clean (001) surface of anatase TiO₂ with 3.1 O nm⁻² exchanged for F at a ratio of 2 F per O, surface unit cell of 1.28 nm²; r2SCAN+rVV10 (remark: the starting surface has a lower form); Ev of the slab's upper half relative to E_vac: -8.89 eV; lowest unoccupied state in the upper half of the slab, referenced to the vacuum level: -6.06 eV